Computed values

## CoFe (space group P-6m2), (11-20) surface, 7.4 Å film
SevenNet-0 (machine-learned potential) results
E_surf: 2.7 J m-2

## C2Ge3Si5 (space group Cm), In incorporated on the Si sublattice (site 2 of 5), site fraction 1/15
PBE results
ΔE_sub: -1.2 eV

## BaSb2 (space group C2/m), (010) face, thickness t = 12.9 Å
PBEsol results
remark: doubtful: it includes the strain energy of another functional's geometry
E_surf: 0.4 J m-2

## SSe3Te2Ti3, two-dimensional (2D) nanosheet
PBE results
remark: doubtful
electron work function: 4.9 eV

## PbSi2Ge3 (space group I-4m2)
PET-OMAD-S (machine-learned potential) results
remark: without LO-TO splitting
highest-frequency Γ mode without LO–TO splitting: 369 1/cm

## CoIrNi2Si8 (space group C2/m)
GFN1-xTB (tight binding) results
remark: doubtful: it relaxed to a cell whose proportions differ from the given one's by over 8%
frequency of the highest optical mode at Γ in the computed cell: 387.7 1/cm

## MnP-type palladium monosilicide (space group Pnma), (100) face, thickness t = 11.2 Å
PW91 results
remark: doubtful: it includes the strain energy of another functional's geometry
E_surf: 1.5 J m-2

## Ga2Zr (space group Cmmm), (010) face, thickness t = 19.5 Å
vdW-DF-C09 results
remark: doubtful: it includes the strain energy of another functional's geometry
E_surf: 1.6 J m-2

## S5Ta2 (space group Pmmn), (010) face, thickness t = 14.6 Å
PBEsol results
average nearest-neighbor distance: 2.267 angstrom
vertical distance between the film's topmost and bottommost nuclei: 13.15 angstrom
smallest interatomic separation: 2.166 angstrom

## NiFe (space group P-6m2), (11-20) surface, 7.4 Å film
r²SCAN results
remark: doubtful
near-Fermi-level density of states (DOS, window half-width ≈ 0.2 eV): 0.760 states/eV per atom
near-E_F spin polarization: -65.61 %

## GeO8Zr3 (space group I-42m), vanadium incorporated on the Zr sublattice (4-fold site), x_V = 16.7%
HSE06 results
remark: doubtful
computed maximum gap around the Fermi energy: 2.977 eV

## MoSTe3W (space group C2/m), two-dimensional (2D) nanosheet, 1 layer thick
LDA results
remark: doubtful
electron affinity χ: 3.6 eV

## Al6NbTi (space group C2/m), Zn incorporated on the Al sublattice (next to 8 Al, 1 Nb and 3 Ti), site fraction 1/18
PBEsol results
near-Fermi-level density of states (DOS, window half-width ≈ 0.4 eV): 0.358 states/eV per atom

## GaIn3O6 (space group R3), neutral O-site vacancy (site 2 of 2), pure-element reservoirs, 40-atom supercell
LDA results
remark: doubtful: it includes the strain energy of another functional's geometry
formation energy E_f: 4.4 eV

## Ni2Cu5 (space group C2/m), (100) surface, 11.9 Å film
AM05 results
electron work function: 4.4 eV

## CuAu-ordered InGaP2 (space group P-4m2)
PET-OMat-S (machine-learned potential) results
frequency of the highest optical mode at Γ in the computed cell: 350.8 1/cm